DFT results

According to scattering in proportion to the density of states in r2SCAN with spin-orbit coupling, AgCdGaTe3 (Cm) (temperature: 300, doping: 20) has a Seebeck coefficient at 300 K and an electron concentration of 10²⁰ cm⁻³ with a scattering rate proportional to the density of states of -9 μV/K and a S (p = 10²⁰ cm⁻³, T = 300 K, τ⁻¹ ∝ DOS) of 32 μV/K.
According to scattering in proportion to the density of states in r2SCAN with spin-orbit coupling, K2RhInH6 (Fm-3m) (temperature: 300, doping: 20) has a Seebeck coefficient at 300 K and an electron concentration of 10²⁰ cm⁻³ with a scattering rate proportional to the density of states of -102 μV/K and a S (p = 10²⁰ cm⁻³, T = 300 K, τ⁻¹ ∝ DOS) of 11 μV/K.
At the scattering in proportion to the density of states in r2SCAN level, K2PdBr6 (Fm-3m) (temperature: 300, doping: 20) shows a Seebeck coefficient at 300 K and an electron concentration of 10²⁰ cm⁻³ with a scattering rate proportional to the density of states of -68 μV/K and a S (p = 10²⁰ cm⁻³, T = 300 K, τ⁻¹ ∝ DOS) of 278 μV/K.
At the scattering in proportion to the density of states in r2SCAN with spin-orbit coupling level, KLiCd2Bi2 (P-3m1) (temperature: 300, doping: 20) shows a Seebeck coefficient at 300 K and an electron concentration of 10²⁰ cm⁻³ with a scattering rate proportional to the density of states of -5 μV/K and a S (p = 10²⁰ cm⁻³, T = 300 K, τ⁻¹ ∝ DOS) of 35 μV/K.
At the scattering in proportion to the density of states in PBE with spin-orbit coupling level, NaCaBi (P63/mmc) (temperature: 300, doping: 20) shows a Seebeck coefficient at 300 K and an electron concentration of 10²⁰ cm⁻³ with a scattering rate proportional to the density of states of -144 μV/K and a S (p = 10²⁰ cm⁻³, T = 300 K, τ⁻¹ ∝ DOS) of 45 μV/K.
According to scattering in proportion to the density of states in PBEsol with spin-orbit coupling, Li2TbTl (Fm-3m) (temperature: 300, doping: 20) has a Seebeck coefficient at 300 K and an electron concentration of 10²⁰ cm⁻³ with a scattering rate proportional to the density of states of 3 μV/K and a S (p = 10²⁰ cm⁻³, T = 300 K, τ⁻¹ ∝ DOS) of 14 μV/K.
According to scattering in proportion to the density of states in r2SCAN with spin-orbit coupling, YCuTe2 (P63mc) (temperature: 300, doping: 20) has a Seebeck coefficient at 300 K and an electron concentration of 10²⁰ cm⁻³ with a scattering rate proportional to the density of states of -122 μV/K and a S (p = 10²⁰ cm⁻³, T = 300 K, τ⁻¹ ∝ DOS) of 44 μV/K.
At the scattering in proportion to the density of states in r2SCAN with spin-orbit coupling level, CuGeSiP3 (Cc) (temperature: 300, doping: 20) shows a Seebeck coefficient at 300 K and an electron concentration of 10²⁰ cm⁻³ with a scattering rate proportional to the density of states of -78 μV/K and a S (p = 10²⁰ cm⁻³, T = 300 K, τ⁻¹ ∝ DOS) of 120 μV/K.
At the scattering in proportion to the density of states in PBEsol with spin-orbit coupling level, TbAlGeTe (P3m1) (temperature: 300, doping: 20) shows a Seebeck coefficient at 300 K and an electron concentration of 10²⁰ cm⁻³ with a scattering rate proportional to the density of states of -3 μV/K and a S (p = 10²⁰ cm⁻³, T = 300 K, τ⁻¹ ∝ DOS) of 39 μV/K.
According to scattering in proportion to the density of states in r2SCAN with spin-orbit coupling, CaAuAs (P63/mmc) (temperature: 300, doping: 20) has a Seebeck coefficient at 300 K and an electron concentration of 10²⁰ cm⁻³ with a scattering rate proportional to the density of states of -14 μV/K and a S (p = 10²⁰ cm⁻³, T = 300 K, τ⁻¹ ∝ DOS) of 12 μV/K.
According to scattering in proportion to the density of states in r2SCAN with spin-orbit coupling, CsLiCd2Bi2 (P-3m1) (temperature: 300, doping: 20) has a Seebeck coefficient at 300 K and an electron concentration of 10²⁰ cm⁻³ with a scattering rate proportional to the density of states of -11 μV/K and a S (p = 10²⁰ cm⁻³, T = 300 K, τ⁻¹ ∝ DOS) of 61 μV/K.